Computed values

DFT (r2SCAN) gives a manganese substitutional on niobium in NbPdCu4 (F-43m, No. 216) (1 of 4 replaced) a ΔE_sub of -0.15 eV.
DFT (r2SCAN) gives a nitrogen substitutional on carbon (next to 4 Ta and 2 W) in Ta5WC6 (C2/m, No. 12) (1 of 18 replaced) (remark: doubtful) a ΔE_sub of -0.89 eV.
N12 predicts that Sn substituting for Sb (site 3 of 4) in In6PAsSb4 (P1) (1 in 8) has a ΔE_sub of 0.76 eV.
DFT (PBEsol) gives In substituting for Ag in Sr7Ag3 (P63mc) (1 in 12) a ΔE_sub of -0.19 eV.
hybrid DFT (HSE06) gives an indium substitutional on scandium in scheelite-type scandium vanadate (1 of 4 replaced) a ΔE_sub of 5.63 eV.
r²SCAN+D3(BJ) gives a phosphorus substitutional on oxygen in Ba3SiO (Imma, No. 74) (1 of 6 replaced) a ΔE_sub of 4.66 eV.
r²SCAN-L gives a silver substitutional on tin in Ni3Sn (P63/mmc, No. 194) (1 of 6 replaced) (remark: doubtful: it includes the strain energy of another functional's geometry) a ΔE_sub of 1.57 eV.
hybrid DFT (HSE06) gives Ru substituting for Ir in IrSn (P-3m1) (1 in 18) (remark: doubtful: it includes the strain energy of another functional's geometry) a ΔE_sub of 0.74 eV.
BEEF-vdW gives I substituting for Se (site 2 of 3) in InGa3TeSe3 (P3m1) (1 in 12) (remark: doubtful: it includes the strain energy of another functional's geometry) a ΔE_sub of 1.00 eV.
DFT (PBEsol) gives a nitrogen substitutional on oxygen (next to 3 Mg and 1 Ti) in inverse spinel magnesium orthotitanate (Imma, No. 74) (1 of 16 replaced) a ΔE_sub of 5.72 eV.
rev-vdW-DF2 gives an arsenic substitutional on tellurium (site 2 of 2) in ZrTe2 (zirconium ditelluride) (P63mc, No. 186) (1 of 16 replaced) a ΔE_sub of 0.77 eV.
DFT (LDA) predicts that an iridium substitutional on aluminum in Rh2O3(II)-type alumina (1 of 16 replaced) (remark: doubtful: it includes the strain energy of another functional's geometry) has a ΔE_sub of 7.44 eV.